Calculated properties

## InGaZnO4 in the amorphous state, O atom (bonded to 3 In and 1 Zn; 2.59 Å from the defect) at an O vacancy holding one H (charge -1; as H on metal; the missing O was bonded to 2 In and 2 Zn; nearest metals Zn at 1.6 Å, Zn at 2.2 Å, In at 2.3 Å, In at 2.6 Å and Zn at 3.1 Å)
LAK on r²SCAN geometries results
remark: such values missed their lab check; a learned potential made the glass; it may ionize in a larger cell; metals trap two of the electrons, and in HSE06 such forms are almost never as stable as charge +1; includes a lasting rearrangement of the glass; the sign means little, as η is near 1
quadrupole coupling C_Q of ¹⁷O: -2.76 MHz